Calculated properties

* CoAg3Cu2Sn6 (P-3m1, No. 164): PBEsol formation energy -0.02 eV/atom
* Mg6CrNi3O12 (R32, No. 155): PBE+U formation energy -2.06 eV/atom
* CuSbCl4 (P2/m): PBEsol+D3 formation energy -0.74 eV/atom
* ordered PbHf0.5Ti0.5O3 (Pmm2, No. 25): PBE formation energy -2.45 eV/atom
* Ta3Cr3N4 (P4mm, No. 99): PBE (remark: doubtful) formation energy -0.70 eV/atom
* Ge7Sn5 (R3, No. 146): MS2 (remark: doubtful: it includes the strain energy of another functional's geometry) formation energy 0.05 eV/atom
* ordered Mo3Al0.5In0.5 (Pm-3, No. 200): SevenNet-l3i5 (machine-learned potential) formation energy -0.09 eV/atom
* HfTaN2 (C2, No. 5): r2SCAN formation energy -1.52 eV/atom
* HoNiO3 (Pnma): PBE+U formation energy -2.53 eV/atom
* ordered MnGa0.6Al0.4 (C2/m, No. 12): MACE-MPA-0 (machine-learned potential) formation energy -0.21 eV/atom
* CdCuO2 (P4/nmm): rev-vdW-DF2 formation energy -0.63 eV/atom
* Hf2SSeTe2 (P3m1): PBE+D3(BJ) formation energy -1.15 eV/atom
* ordered Mg0.5Hg0.5Cl2 (P-4m2, No. 115): SevenNet-l3i5+D3(BJ) (machine-learned potential) (remark: doubtful: it relaxed to a cell whose proportions differ from the given one's by over 8%) formation energy -1.27 eV/atom
* CoAl (R-3m, No. 166): WC (remark: doubtful: it includes the strain energy of another functional's geometry) formation energy -0.23 eV/atom; vs expt.: CoAl (ξ): formation enthalpy = -110 kJ/mol
* Nb3WCo12 (P4/mmm, No. 123): PBE formation energy -0.15 eV/atom
* ordered Na0.75Li0.25S (P-3m1, No. 164): PBE (remark: doubtful: it includes the strain energy of another functional's geometry) formation energy -0.84 eV/atom